{"compound": "Ta2AlC", "space_group": "R3m, #160", "system": "neutral interstitial Ta (Ta_{i}), 28-atom cell, chemical potentials of the pure elements", "method": "SevenNet-l3i5 (machine-learned potential)", "remark": "doubtful: the cell, or its vacuum, may be too small for this result", "defect formation enthalpy ΔHf [eV]": 1.5}
{"compound": "Sn2Ge3SeTe4", "space_group": "R3m", "method": "DFT-LDA", "CBM effective mass [m_e]": 0.38}
{"compound": "Hf2PtNiSi2", "space_group": "R3m, #160", "method": "HISS", "calculated energy band gap [eV]": 1.2}
{"compound": "La2Mn5B4", "space_group": "Fmmm, #69", "method": "r2SCAN meta-GGA", "net spin moment [μB/atom]": 1.0}
{"compound": "AuSbTe", "space_group": "C2/c", "system": "(110) surface, 8.4 Å film", "method": "r2SCAN meta-GGA", "electron affinity (EA) [eV]": 4.3}
{"compound": "anhydrite III (calcium sulfate)", "space_group": "P6422, #181", "system": "neutral S-site vacancy (V_{S}), 54-atom cell, chemical potentials of the pure elements", "method": "r2SCAN meta-GGA", "defect formation enthalpy ΔHf [eV]": 9.7}
{"compound": "Mo2PtC(10-10) slab", "space_group": "P-3m1, #164", "system": "7.5 Å thick film", "method": "HSE12s", "calculated energy band gap [eV]": 0.0}
{"compound": "Zn4NiP7", "space_group": "P1, #1", "system": "distant dopant pair", "method": "DFT-LDA", "remark": "doubtful: it includes the strain energy of another functional's geometry", "defect–defect interaction energy (negative if attractive) [eV]": -1.328}